Simulation summary

Task: estimate the r²SCAN result for BiGaO8Sb2 in C2/c.
Answer: atomic volume 11.9 Å³ per atom